Calculated properties

compound & symmetry & system & theory & remark & result & experimental value \\
\hline
GeSi7 & R3 & N substituting for Ge, 1 in 4 & PBEsol & - & D(E) averaged from about 0.4 eV below to about 0.4 eV above EF 0.195 states/eV per atom & - \\
indium monoselenide & Pnnm & cadmium replacing indium, substitution level 1/16 & MACE-MPA-0 (machine-learned potential) & doubtful: it relaxed to a cell whose proportions differ from the given one's by over 8% & substitution energy 0.3 eV & - \\
barium disilicide & P6/mmm & (11-20) face, slab thickness = 16.4 Å & PBE & - & calculated VBM–CBM gap 0.0 eV & bulk BaSi2 (phase not stated): band gap = 1.3 eV (indirect, approximate) \\
sodium lanthanum oxide & I41/amd & - & PBE & - & bulk modulus K 83 GPa & - \\
CdZn4Se5 & I-4m2 & (100) surface, 8.2 Å film & LDA & - & electron affinity χ 4.1 eV & - \\
TiSiC2 & P3m1 & (11-20) face, slab thickness = 4.9 Å & PBE & - & calculated direct gap Eg,dir 0.543 eV & - \\
ordered AlP0.5As0.5 & P3m1 & neutral aluminum vacancy (next to 1 As and 3 P), periodic cell with 36 atoms & PBEsol & doubtful: the moment doesn't fit the electron count, so bands are partly filled on this k-mesh & net spin magnetization integrated over the cell 1.248 μ_B; max. atomic spin moment ms 0.103 μ_B & - \\
LaYO2I2 & Imma & ultrathin sheet, 1L & optB88-vdW & - & calculated VBM–CBM gap 3.6 eV & - \\
Tl2BiAsCl8 & Immm & - & PBEsol & - & calculated density 4.266 g cm⁻³; average nearest-neighbor distance 2.624 Å; a 7.903 Å; unit-cell parameter b 9.717 Å; cell parameter along the c axis 9.895 Å; average nearest-neighbor distance around Bi (CN = 6) 2.726 Å & - \\
rock-salt ZrN & Fm-3m & (001) surface, 13.7 Å film & r2SCAN+rVV10 & - & D(E) averaged from about 0.2 eV below to about 0.2 eV above EF 0.298 states/eV per atom & - \\
ordered Hf0.5Ti0.5S2 & Cmmm & - & WC & - & calculated energy gap between occupied and unoccupied states 0.000 eV & - \\
copper diselenide & Pnnm & (100) face, slab thickness = 10.1 Å & PBE & - & surface energy σ 0.4 J/m^2 & - \\